Simulation summary

Crystal	Space group	Method	Volume [Å³ per atom]
Zr2Pt3In2	No. 166	BEEF-vdW	20.9
TaNbAl6	P4/mmm	DFT (PBEsol)	16.5
Ir4PdPt3	No. 139	DFT (PBEsol)	14.5
MgZnCdSe3	No. 1	r2SCAN meta-GGA	25.8